With ωB97M-V/SMD//B3LYP-D4, we obtain for the intermediate in the aqueous cleavage of the Si-H bond of Si(SiH3)3-H (a cluster model of silicon) by HF2⁻ (6 further explicit waters, etchant at 1 mol/L, associative path; at this point: adduct) a Wiberg index of the scissile Si–H bond to the leaving group of 0.89, a net atomic charge of the silicon centre from intrinsic atomic orbitals of 0.35 e, an IAO-derived partial atomic charge on the H being displaced of -0.16 e and a Si–F Wiberg index for the newly created bond of 0.26.